MgHgSi2P4 (I-4) (wavelength: 1550) was studied in HSE06 hybrid DFT, where its index of refraction at λ = 1550 nm (HSE06) equals 2.98 and its HSE06 birefringence at 1550 nm equals 0.057.